Computed values

formula; space group; functional; remark; result; measured
In(101) on AlF3(01−12) (rhombohedral trifluoride structure); -; r²SCAN+rVV10; -; interface spacing 2.57 Å; -
AlF3(01−12) (rhombohedral trifluoride type) with a Cr(110) overlayer; -; r²SCAN+rVV10; this method failed a lab check: a work of adhesion's change between two substrates; "work of interfacial separation per unit area 0.820 J m⁻²; W_adh (upper limit 2 × metal surface energy) 0.817 J m⁻²; Young's contact angle 138 °"; -
face-centered cubic Al(111)/cubic Xe(111) interface; -; r²SCAN+rVV10; this method failed a lab check: work of separation; interface separation energy 0.175 J m⁻²; -
tetragonal AgGaS2(101)/cubic Ge(110) interface; -; r²SCAN+rVV10; -; "interface separation energy 1.07 J m⁻²; shortest interatomic distance across the interface 2.32 Å; interfacial dipole shift 0.282 eV"; -
La8GeP5; I-4; r2SCAN meta-GGA; -; formation enthalpy -1.44 eV atom⁻¹; -
3C-Ag(100)/tetragonal SrHBr(001) interface; -; r²SCAN+rVV10; this method failed a lab check: work of separation; interface separation energy 0.387 J m⁻²; -
Ni(111)/ML PtS2; -; r²SCAN+rVV10; -; "unrelaxed separation energy per unit area 1.76 J m⁻²; interface distance d 1.98 Å; WF of the contact 5.03 eV; VL shift on addition of the two-dimensional layer 0.318 eV"; -
tetragonal TlSe(211)/tetragonal AlInAs2(100) [zincblende (110)] interface, lattice match 3; -; r²SCAN+rVV10; -; "interface separation energy 0.653 J m⁻²; shortest interatomic distance across the interface 2.40 Å; interfacial dipole shift -0.182 eV"; -
P-3m1 Ni2In3(10-10) on Pnma CoB(001); -; r²SCAN+rVV10; -; "interface separation energy 3.34 J m⁻²; shortest interatomic distance across the interface 2.03 Å; contact potential difference Φ(Ni2In3) − Φ(CoB) -0.972 eV"; -
Rh on a Si(110) substrate; -; r²SCAN with HSE06 band edges; "this method failed a lab check: a barrier's change between two contacts on one III–V crystal; this method failed a lab check: a barrier's change between two nitrides or other such compounds on Si or Ge"; "electron injection barrier 0.654 eV; hole injection barrier 0.465 eV"; Rh on Si: Schottky barrier for electrons 0.72 eV (300 K, n-type)
orthorhombic Y3Ge5(001) on top of tetragonal InGaAs2(112) [zincblende (110)]; -; r²SCAN+rVV10 with HSE06 band edges; this method failed a lab check: a barrier's change between two metals on one substrate; "electron injection barrier 0.0995 eV; hole injection barrier 0.460 eV"; -
tetragonal Sn(100)/L12 TmIn3(111) interface; -; r²SCAN+rVV10; -; "interface separation energy 1.22 J m⁻²; shortest interatomic distance across the interface 3.22 Å; contact potential difference Φ(Sn) − Φ(TmIn3) -0.0365 eV"; -
Ca3AlAs3; Pnma; r²SCAN+rVV10; -; volume per atom 24.3 Å³/atom; -
cubic CdS(110)/orthorhombic SnS(100) interface; -; r²SCAN+rVV10; -; "interface separation energy 0.319 J m⁻²; shortest interatomic distance across the interface 3.10 Å; interfacial dipole shift 0.667 eV"; -
tetragonal TiAlN2(001) [rock salt (100)] on top of spinel ZnCr2O4(100); -; r²SCAN+rVV10 with HSE06 band edges; this method failed a lab check: a barrier's change between two metals on one substrate; "electron injection barrier 2.45 eV; hole injection barrier 1.80 eV"; -
D8m W5Si3(100)/monoclinic ScTaO4(010) interface; -; r²SCAN+rVV10; -; "shortest interatomic distance across the interface 1.99 Å; interfacial dipole shift 0.191 eV"; -